Q: What does r²SCAN ΔSCF on r²SCAN+rVV10 geometries give for a surface Hf atom (bonded to 4 O and 2 F, and to O of the adsorbate; 1.0 Å below the adsorbate-free surface's top heavy atom) beside intact adsorbed H2O2 on fluorinated monoclinic HfO2(001), with 7.6 bridging F per nm² (coverage 0.95 per nm²) (remark: its lab check passed, but had no case like this; one of several forms of this termination; the surface is metastable, as it has a lower form; less sure for a transition metal in a compound)?
A: The core-level Hf 4f7/2 binding-energy shift (relative to the substrate's own line) is 0.21 eV, the initial-state part of the Hf 4f7/2 shift (relative to the substrate's own line) is -0.10 eV and the final-state (screening) part of the Hf 4f7/2 shift (relative to the substrate's own line) is 0.31 eV.